Computed values

[MACE-MPA-0 (machine-learned potential)] HfTiAuCu in P4mm, tetragonal: atomic volume = 17 Å3/atom
[PBEsol] Ge2SnTe4 in C2/m, monoclinic: atomic volume = 29 Å3/atom
[rev-vdW-DF2] Hf4Ta3C7 in C2/m, monoclinic: atomic volume = 12 Å3/atom
[SevenNet-0 (machine-learned potential)] YMn3AlGa3O12 in R-3, rhombohedral (remark: not the ground state): atomic volume = 10 Å3/atom
[PBEsol] Zn3S2Se in Cmc21, orthorhombic: atomic volume = 20 Å3/atom
[r²SCAN] TaNb3As2P2 in Cm: atomic volume = 17 Å3/atom
[PBEsol] Y2NiGe2 in C2/m, monoclinic: atomic volume = 19 Å3/atom
[r²SCAN] LaNiGe2 in Cmcm: atomic volume = 19 Å3/atom
[PET-OMat-S (machine-learned potential)] Cr2GaC in R3m: atomic volume = 11 Å3/atom
[HSE06] Zn2Cd4S5Se in P1: atomic volume = 24 Å3/atom
[r2SCAN+SOC] Cu4Si in I4/m, tetragonal: atomic volume = 12 Å3/atom
[MEAM (force field)] Co4Cu in I4/m, tetragonal: atomic volume = 11 Å3/atom
[PET-OMat-S (machine-learned potential)] ScPt2Si in Cmcm: atomic volume = 16 Å3/atom
[PET-MAD-S 1.6 (machine-learned potential)] Sc4PBi3 in Cmmm, orthorhombic: atomic volume = 25 Å3/atom
[HSE06] Mg3Y3Au2Ag in P-62m, hexagonal: atomic volume = 23 Å3/atom
[rVV10] Zr2SeS3 in Pm, monoclinic: atomic volume = 24 Å3/atom
[r²SCAN] In3GaAlSb5 in Imm2, orthorhombic: atomic volume = 33 Å3/atom
[PET-OMAD-S (machine-learned potential)] WMo3P6SbAs in Cm, monoclinic: atomic volume = 15 Å3/atom
[PBEsol] Ti2ZnN in Cmcm, orthorhombic: atomic volume = 12 Å3/atom
[PBEsol] Pt2Ag in P-3m1, trigonal: atomic volume = 15 Å3/atom
[r²SCAN] Y8ON5 in Cmmm, orthorhombic: atomic volume = 17 Å3/atom
[r²SCAN] Sr2AsAt in R-3m, rhombohedral: atomic volume = 37 Å3/atom
[PBEsol] Ge3Sn2Pb3 in Fmm2: atomic volume = 32 Å3/atom
[r²SCAN] BaSrPbV2O8 in R3m: atomic volume = 15 Å3/atom